Simulation summary

Gd7Tl3C2 (Cmmm); r2SCAN; crystal density 9.65 g/cm3; ΔE vs. competing phases 17 meV per atom; E_coh 4.61 eV/atom; total density of states (TDOS) at EF 0.32 per eV per atom